* cubic SrTiO3 (Pm-3m) with H on 4.17% of the O sites (2.1×10²¹ cm⁻³), periodic array of neutral dopants, at the undoped r2SCAN lattice, site symmetry 4/mmm: r²SCAN (remark: not checked against measurements) average H nearest-neighbor distance 2.015 angstrom, off-site displacement of the hydrogen atom 0.00 angstrom, average first-shell distance around the replaced atom in the undoped lattice 1.953 angstrom